First-principles data

Q: What does LDA on r²SCAN+rVV10 geometries give for a free-standing (-111) film of 6 cation layers cut from monoclinic (P21/c) ZrO2 (bare, doped with 1 Nb for Zr and 1 N for O per 44 Å² cell, dopants in the second cation layer) (remark: not checked against measurements)?
A: The solution energy (taking up monoclinic NbON and giving off monoclinic ZrO2) is 0.430 eV per Nb and the change on doping in the vacuum-level step (face near the dopants minus far face) is 0.12 eV.